{"formula": "amorphous In-Ga-Zn oxide (In:Ga:Zn = 1:4:1)", "case": "O atom (bonded to 1 In, 1 Ga and 1 Zn at 1.80 to 2.16 Å), defect-free, quenched sample 6", "xc": "r²SCAN", "remark": "such values missed their lab check; a learned potential made the glass", "¹⁷O quadrupolar coupling constant C_Q [MHz]": 4.54, "quadrupolar asymmetry parameter ηQ": 0.73}
{"formula": "rhombohedral LaAlO3", "sg": "R-3c", "case": "Mg on Al's site next to interstitial H, in its lowest form at each charge", "xc": "DD-r²SCAN", "remark": "rough, as the host's stress is far from linear; not checked against measurements", "lowest principal elastic dipole moment at charge 0 (positive sign: defect expands the lattice) [eV]": 6.6, "median of the three elastic dipole tensor eigenvalues for the defect with charge 0 (positive when the crystal tends to expand) [eV]": 12.6, "P1 in the 0 charge state (elastic dipole principal values ordered P1 ≥ P2 ≥ P3, positive for dilatation of the crystal) [eV]": 19.2}